{"formula": "Zn-doped Σ3 (112)[1-10] symmetric tilt grain boundary of fcc Rh", "case": "occupying Rh lattice sites, 5.65 solutes per nm²", "xc": "DFT-r2SCAN", "shortest Zn–Rh interatomic distance [Å]": 2.56, "shortest Zn-Zn contact [Å]": 2.69, "QTAIM (Bader) atomic charge of the Zn solute [e]": 0.42, "solute-induced expansion normal to the boundary (relative to the clean boundary) [Å]": -0.06}